DFT results

formula, space group, functional, remark, result
trigonal CaSn₂Te₃ (calcium tin telluride), P-3m1, BLYP, -, hole mass (harmonic mean over directions) 0.157 m_e
monoclinic TaIn₂F₈ (tantalum indium fluoride), C2/m, r2SCAN+rVV10, doubtful: two programs disagree under rVV10, lattice constant c 4.977 Å; β of the conventional cell 98.47 °
hexagonal AuHf₄N₂S, P-6m2, BLYP, -, density of states within about 0.2 eV of the Fermi level 0.436 states/eV per atom
triclinic Cd₄MgSe₄S, P1, PBEsol+D3(BJ), doubtful: it includes the strain energy of another functional's geometry, formation energy -0.65 eV per atom